DFT results

Formula  Symmetry  Case  Method  E$_{vac}$ − E$_F$ [eV]
Sn$_5$Ba$_3$  Cmcm  (001) surface, top layer half a plane of Ba, then Sn  r²SCAN  2.57
Ti$_8$CN$_4$  R$\bar{3}$m  (01$\bar{1}$2) surface, top layer Ti$_4$N$_2$, then Ti$_4$CN$_2$  r²SCAN  3.62